r²SCAN+U+rVV10 run on NiSb2F8·6H2O (P2_1/c, #14) finished: convex hull distance ΔE_hull = 0.0 meV per atom, density = 3.29 g/cm^3, heat of formation with spin-orbit effects included = -1.618 eV atom⁻¹
r2SCAN run on Rb2Cd2PoO6 (C2/m, #12) finished: convex hull distance ΔE_hull = 0.0 meV per atom, atomisation energy per atom = 3.36 eV atom⁻¹, density = 6.06 g/cm^3, heat of formation with spin-orbit effects included = -1.215 eV atom⁻¹